Crystal & Symmetry & System & Functional & Result \\
\hline
Ti2Sn3O10 & Cmmm & +3% shear, axes [001] and [010] & DFT (PBE) & hole mass (harmonic mean over directions) 1.753 m_e; energy relative to the unstrained cell 2.864 meV/atom; shear stress 2.632 GPa \\
TaNbO5 & P21/m & +1.2% uniaxial strain along [010] & PBE0@PBE & calculated smallest direct gap 4.561 eV \\